Computed values

| Formula | Space group | Theory | Electron density of states mass [m_e] | Effective density of conduction states at 300 K [per cm³] | Distance to the next conduction band [eV] | Hole mass [m_e] | Hole density of states mass [m_e] | Effective density of valence states at 300 K [per cm³] |
|---|---|---|---|---|---|---|---|---|
| TlZnGaO4 | #160 | r2SCAN meta-GGA | 0.18 | 2e+18 | 3.30 | 2.6 | 6.2 | 3.9e+20 |
| C15H15F3N4O2 | #2 | r²SCAN+rVV10 | 6.9 | 4.5e+20 | 0.08 | 3.1 | 4.6 | 2.5e+20 |